Simulation summary

Q: What does r2SCAN+SOC give for n-type conduction in SrS2 (strontium disulfide) in #140?
A: The thermopower S with 1e+18 carriers/cm³ at 300 K is -592 μV K⁻¹, the thermopower S with 1e+19 carriers/cm³ at 300 K is -394 μV K⁻¹, the thermopower S with 1e+20 carriers/cm³ at 300 K is -207 μV K⁻¹ and the thermopower S with 1e+21 carriers/cm³ at 300 K is -78 μV K⁻¹.

Q: What does r2SCAN+SOC give for n-type conduction in LuSF in #166?
A: The thermopower S with 1e+18 carriers/cm³ at 300 K is -534 μV K⁻¹, the thermopower S with 1e+19 carriers/cm³ at 300 K is -338 μV K⁻¹, the thermopower S with 1e+20 carriers/cm³ at 300 K is -155 μV K⁻¹ and the thermopower S with 1e+21 carriers/cm³ at 300 K is -43 μV K⁻¹.

Q: What does HSE06+SOC give for n-type conduction in Sb2SeS2 in #12?
A: The thermopower S with 1e+18 carriers/cm³ at 300 K is -479 μV K⁻¹, the thermopower S with 1e+19 carriers/cm³ at 300 K is -288 μV K⁻¹, the thermopower S with 1e+20 carriers/cm³ at 300 K is -124 μV K⁻¹ and the thermopower S with 1e+21 carriers/cm³ at 300 K is -15 μV K⁻¹.

Q: What does r2SCAN+SOC give for n-type conduction in In3GaP4 (indium gallium phosphide) in #215?
A: The thermopower S with 1e+18 carriers/cm³ at 300 K is -198 μV K⁻¹, the thermopower S with 1e+19 carriers/cm³ at 300 K is -76 μV K⁻¹ and the thermopower S with 1e+20 carriers/cm³ at 300 K is -37 μV K⁻¹.

Task: estimate the HSE06+SOC result for n-type conduction in Ca3Ir(CN)3 in #176.
Answer: thermopower S with 1e+18 carriers/cm³ at 300 K -457 μV K⁻¹, thermopower S with 1e+19 carriers/cm³ at 300 K -263 μV K⁻¹, thermopower S with 1e+20 carriers/cm³ at 300 K -99 μV K⁻¹ and thermopower S with 1e+21 carriers/cm³ at 300 K -24 μV K⁻¹

Task: estimate the HSE06+SOC result for free holes in Ba3WO6 (tribarium tungstate) in #2.
Answer: thermopower S with 1e+18 carriers/cm³ at 300 K 715 μV K⁻¹, thermopower S with 1e+19 carriers/cm³ at 300 K 517 μV K⁻¹, thermopower S with 1e+20 carriers/cm³ at 300 K 319 μV K⁻¹ and thermopower S with 1e+21 carriers/cm³ at 300 K 122 μV K⁻¹

Q: What does r2SCAN+SOC give for free holes in Ca2AgSi3 (calcium silver silicide) in #69 (remark: The undoped crystal's own electrons and holes change the coefficient by 10 μV/K or more up to 10²¹ per cm³ at 300 K, up to 10²¹ at 600 K and up to 10²¹ at 900 K, and the second set's often at heavier doping and lower temperature too. Those values, of which some even have their sign reversed, hang on the overlap, and on giving electrons and holes the same relaxation time. r2SCAN can close a real gap. HSE06 gives these bands no gap)?
A: The thermopower S with 1e+18 carriers/cm³ at 300 K is -4 μV K⁻¹, the thermopower S with 1e+19 carriers/cm³ at 300 K is -4 μV K⁻¹, the thermopower S with 1e+20 carriers/cm³ at 300 K is -4 μV K⁻¹ and the thermopower S with 1e+21 carriers/cm³ at 300 K is -1 μV K⁻¹.

Q: What does r2SCAN+SOC give for n-type conduction in Cs2NaTlF6 (cesium sodium thallium fluoride) in #225?
A: The thermopower S with 1e+18 carriers/cm³ at 300 K is -462 μV K⁻¹, the thermopower S with 1e+19 carriers/cm³ at 300 K is -268 μV K⁻¹, the thermopower S with 1e+20 carriers/cm³ at 300 K is -103 μV K⁻¹ and the thermopower S with 1e+21 carriers/cm³ at 300 K is -25 μV K⁻¹.

Q: What does r2SCAN+SOC give for free holes in K2Zr(IO3)6 in #148?
A: The thermopower S with 1e+18 carriers/cm³ at 300 K is 658 μV K⁻¹, the thermopower S with 1e+19 carriers/cm³ at 300 K is 460 μV K⁻¹, the thermopower S with 1e+20 carriers/cm³ at 300 K is 264 μV K⁻¹ and the thermopower S with 1e+21 carriers/cm³ at 300 K is 86 μV K⁻¹.

Task: estimate the HSE06+SOC result for n-type conduction in Sb2Se2S in #166.
Answer: thermopower S with 1e+18 carriers/cm³ at 300 K -223 μV K⁻¹, thermopower S with 1e+19 carriers/cm³ at 300 K -91 μV K⁻¹ and thermopower S with 1e+20 carriers/cm³ at 300 K -42 μV K⁻¹

Task: estimate the r2SCAN+SOC result for free holes in Ge2O3 in #148.
Answer: thermopower S with 1e+18 carriers/cm³ at 300 K 450 μV K⁻¹, thermopower S with 1e+19 carriers/cm³ at 300 K 256 μV K⁻¹, thermopower S with 1e+20 carriers/cm³ at 300 K 95 μV K⁻¹ and thermopower S with 1e+21 carriers/cm³ at 300 K 31 μV K⁻¹

Task: estimate the r2SCAN+SOC result for holes in MgHgS2 in R3m (remark: The undoped crystal's own electrons and holes change the coefficient by 10 μV/K or more up to 10¹⁸ per cm³ at 900 K, and the second set's often at heavier doping and lower temperature too. Those values hang on the gap, and on giving electrons and holes the same relaxation time. r2SCAN usually makes a gap too narrow. HSE06 gives these bands a gap of 1.68 eV).
Answer: thermopower S with 1e+18 carriers/cm³ at 300 K 586 μV K⁻¹, thermopower S with 1e+19 carriers/cm³ at 300 K 390 μV K⁻¹, thermopower S with 1e+20 carriers/cm³ at 300 K 203 μV K⁻¹ and thermopower S with 1e+21 carriers/cm³ at 300 K 58 μV K⁻¹